Calculated properties

SnPtS4 (P3m1) / PBE+D3(BJ) / mean atomic volume 20 Å³/atom
CuIn2Te4 (I-4), -1% biaxial strain in the (100) plane / DFT (PBEsol) / mean atomic volume 30 Å³/atom
InNaO (P4/mmm) / PET-OMat-S (machine-learned potential) / mean atomic volume 17 Å³/atom
CuInGeSe4 (I-4), +1% biaxial strain in the (001) plane / AM05 / mean atomic volume 26 Å³/atom